{"compound": "orthorhombic tridymite (silica)", "space_group": "C222₁", "observed": "SiO2 (amorphous): electron mass 0.5 m_e (film, tunnelling effective mass, thermally grown thin oxide, Fowler-Nordheim tunnelling)", "method": "DFT-LDA", "me* [m0]": 0.56}
{"compound": "Cd7Pb", "space_group": "P4/mmm", "method": "PET-OMat-S (machine-learned potential)", "remark": "without LO-TO splitting", "highest optical phonon frequency at Γ [cm-1]": 101}
{"compound": "ordered Mg₀.₅Zn₀.₅O", "space_group": "R3̄m", "method": "vdW-DF-cx", "mean atomic volume [A^3/atom]": 9.7}
{"compound": "ordered PtGe₀.₅Si₀.₅", "space_group": "Pmc2₁", "method": "DFT (PBE)", "longest Pt–X distance (X = first-shell neighbor) [angstrom]": 2.991}